DFT results

Within HSE06, the C-B pair (CSi–BSi) in 3C-SiC in F-43m (minimum-energy configuration at every charge state) (remark: not checked against measurements) is found to have a Fermi level above E_V at which the stable charge state changes between +1 and 0, for a hydrostatic volume change of -1.5% of 0.401 eV, a Fermi level above E_V at which the stable charge state changes between +1 and 0, for a hydrostatic volume change of +1.5% of 0.436 eV, an ε(+1/0) − E_VBM at -2% (001) biaxial strain, lowest-energy orientation of 0.455 eV, an ε(+1/0) − E_VBM at +2% (001) biaxial strain, lowest-energy orientation of 0.309 eV, an ε(+1/0) − E_VBM for the lowest-energy orientation under [110] uniaxial stress at -1% strain of 0.346 eV and an ε(+1/0) − E_VBM for the lowest-energy orientation under [110] uniaxial stress at +1% strain of 0.402 eV.

An O atom (bonded to 4 In; 2.63 Å from the defect) at an O vacancy holding two H (charge +2; as one H on metal and a hydroxyl; the missing O was bonded to 3 In; nearest metals In at 1.9 Å, In at 2.2 Å, In at 2.7 Å, In at 3.1 Å and In at 3.3 Å) in amorphous oxide of In and Zn in the atomic ratio 5:1 was studied in r2SCAN (remark: not checked against measurements; a learned potential made the glass; without the cell's charged background, about 0.2 eV higher per unit of positive charge; with the core hole its sign may differ), where its O 1s binding energy shift without final-state effects, relative to the O average in the defect-free film equals 0.01 eV and its initial-state ΔBE(O 1s) vs. the same atom without the defect equals -0.02 eV.